With ωB97M-V//r²SCAN+rVV10, we obtain for the reaction O-Fe(C5H5)* + NH3 → O-Fe(NH2)* + CpH (co-reactant's ligand exchange; following O-H* + FeCp2 → O-Fe(C5H5)* + CpH; the grafted Fe is bonded to one O and one OH of the surface) on α-cristobalite SiO2(101) with 4.9 single silanols per nm² (1.63 nm² cell) (remark: not checked against measurements) an adsorption energy of the reactant before it reacts (negative values mean binding) of -0.98 eV, a reaction energy from separated reactants to separated products of 0.68 eV, a reaction energy for the lowest-energy site found, between separated reactants and separated products of 0.60 eV, a reaction energy ΔE, separated reactants → adsorbed products (before desorption) of -0.03 eV and a desorption energy of the gaseous product of 0.71 eV. With HSE06-D3(BJ)//r²SCAN+rVV10 with a ωB97M-V cluster correction, we obtain for the etch step (*N)2(*NH)TiF + HF(g) → (*N)2TiF2···*NH2 (HF adding across the Ti-N back bond (to *NH); Ti in place of the reacting Si atom) on β-Si3N4(0001) slab capped with 6.0 NH2/nm² and 6.0 NH/nm² (simulation box with 1.50 nm² in-plane area) (remark: not checked against measurements) a ΔE_ads prior to reaction (< 0 when bound) of -0.70 eV and a ΔE (separated reactants → product) of -0.92 eV. With HSE06-D3(BJ)//r²SCAN+rVV10, we obtain for the etch step CH3Cl(g) → CH3 (near the surface, with no covalent bond to it) + Cl (on 3 Mo) (CH3Cl breaking its C-Cl bond) on 2D MoS2 monolayer with one top S in 16 removed (simulation box with 1.40 nm² in-plane area) (remark: not checked against measurements) a ΔE_ads prior to reaction (< 0 when bound) of -0.37 eV, a ΔE (separated reactants → product) of 0.05 eV and a reaction energy of the same dissociation, from separated reactants to the lowest product found (bonding may differ from the equation) of -0.51 eV. With rev-vdW-DF2//r²SCAN+rVV10, we obtain for the reaction C2H4(g) → C2H4* (addition to dangling bonds; one C atom bonds to each site) at the two atoms of the upper terrace's last dimer (bare Si and bare Si) on otherwise H-passivated Si(001)-2×1 surface with rebonded SB steps (slab model with a 4.73 nm² lateral cell) (remark: not checked against measurements) an adsorption energy of the reactant before it reacts (negative values mean binding) of -0.47 eV and a reaction energy ΔE, separated reactants → product of -2.15 eV. Calculations on the reaction H2 → H* + H* (dissociative adsorption) on bare AlN(10-10) (0.93 nm² cell) with ωB97M-V//r²SCAN+rVV10 (remark: not checked against measurements) yield an adsorption energy of the reactant before it reacts (negative values mean binding) of -0.27 eV, a reaction energy ΔE, separated reactants → product of -1.40 eV and an E_rxn at the most stable site found (product vs. separated reactants) of -1.75 eV. With r²SCAN+rVV10, we obtain for the reaction AlCl3(g) → AlCl2* + Cl* (dissociative adsorption) at the two atoms of one dimer (bare Ge and bare Ge) on otherwise hydrogen-covered germanium (001)-(2×1) surface (slab model with a 2.56 nm² lateral cell) (remark: not checked against measurements) an adsorption energy of the reactant before it reacts (negative values mean binding) of -1.84 eV and a reaction energy ΔE, separated reactants → product of -1.38 eV. With r²SCAN+rVV10, we obtain for the reaction Si3H8(g) → Si2H5* + SiH3* (dissociative adsorption; Si2H5 goes to the Ge atom and SiH3 to the Sn atom) at the two atoms of one dimer (bare Ge and bare Sn) on otherwise hydrogen-covered germanium (001)-(2×1) surface (slab model with a 2.56 nm² lateral cell) (remark: not checked against measurements) an adsorption energy of the reactant before it reacts (negative values mean binding) of -0.59 eV and an E_rxn at the most stable site found (product vs. separated reactants) of -1.94 eV. Calculations on the reaction SiH2(g) + H* → SiH3* (insertion in a surface bond) at a surface N atom on H-terminated GaN(000-1) (H on 3 of every 4 surface atoms, 1.05 nm² slab cell) with r²SCAN+rVV10 (remark: not checked against measurements; a structure isn't fully relaxed) yield an adsorption energy of the reactant before it reacts (negative values mean binding) of -2.83 eV and a reaction energy ΔE, separated reactants → product of -3.25 eV. With r²SCAN+rVV10, we obtain for the reaction H2O(g) + H* → OH* + H2(g) (exchange with a surface group; the molecule's H atom bonds to the surface group's H atom, and the rest of the molecule stays on the surface) at a surface In atom on otherwise adsorbate-free InN(11-20) surface (slab model with a 1.40 nm² lateral cell) (remark: not checked against measurements) an adsorption energy of the reactant before it reacts (negative values mean binding) of -1.54 eV, a reaction energy from separated reactants to separated products of -0.02 eV, a reaction energy ΔE, separated reactants → adsorbed products (before desorption) of -0.16 eV and a desorption energy of the gaseous product of 0.14 eV. With ωB97M-V//r²SCAN+rVV10, we obtain for the etch step *HfBr + HBr(g) → *HfBr-Br + H (on 1 O), where Br is shared with Hf (HBr splitting its H-Br bond; once the site has reacted with 1 HBr) on pristine monoclinic HfO2(001) (periodic surface cell, 1.06 nm² in area) (remark: not checked against measurements; the surface is metastable, as it has a lower form) a ΔE_ads before reaction (negative if bound) of -0.55 eV and a ΔE_rxn (separated reactants → product) of -1.27 eV. With rev-vdW-DF2//r²SCAN+rVV10, we obtain for the reaction H2S(g) → SH* + H* (dissociative adsorption; SH goes to the Ga atom and H to the As atom) at two bonded surface atoms (bare Ga and bare As) on clean (110) surface of GaAs (slab model with a 1.35 nm² lateral cell) (remark: not checked against measurements) an adsorption energy of the reactant before it reacts (negative values mean binding) of -0.74 eV and a reaction energy ΔE, separated reactants → product of -0.77 eV. With rev-vdW-DF2//r²SCAN+rVV10, we obtain for the reaction H2(g) + CH3* → H* + CH4(g) (exchange with a surface group; the molecule's H atom bonds to the surface group's C atom, and the rest of the molecule stays on the surface) at a surface Al atom on otherwise adsorbate-free AlSb(110) surface (H bonded to a neighbouring Sb, A = 1.61 nm² per cell) (remark: not checked against measurements) an adsorption energy of the reactant before it reacts (negative values mean binding) of -0.07 eV, a reaction energy from separated reactants to separated products of 0.09 eV, a reaction energy for the lowest-energy site found, between separated reactants and separated products of -0.17 eV, a reaction energy ΔE, separated reactants → adsorbed products (before desorption) of -0.09 eV and a desorption energy of the gaseous product of 0.18 eV. With rev-vdW-DF2//r²SCAN+rVV10, we obtain for the reaction H2(g) + Cl* → H* + HCl(g) (exchange with a surface group; the two bonds swap partners) at a surface Si atom on otherwise H-covered 3C-SiC(001)-2×1 (H bonded to a neighbouring Si, A = 1.52 nm² per cell) (remark: not checked against measurements) an adsorption energy of the reactant before it reacts (negative values mean binding) of -0.04 eV, a reaction energy from separated reactants to separated products of 0.80 eV, a reaction energy ΔE, separated reactants → adsorbed products (before desorption) of 0.65 eV and a desorption energy of the gaseous product of 0.15 eV. With HSE06-D3(BJ)//r²SCAN+rVV10 with a ωB97M-V cluster correction, we obtain for the etch step (*Si)SiCl3 + HCl(g) → *SiH + SiCl4(g) (HCl breaking the last Si-Si back bond; once the site has reacted with 2 HCl) on dimerized Si0.5Ge0.5(100)-(2×1) with all dimer atoms singly capped by chlorine (Si site with initial bond lengths Si–Cl 2.04, 2.04, 2.04 Å and Si–Si 2.38 Å, 2.38 Å bond cleaved, 1.22 nm² cell) (remark: not checked against measurements; includes the strain of a crowded layer; one random arrangement of the alloy) a ΔE_ads prior to reaction (< 0 when bound) of -0.17 eV.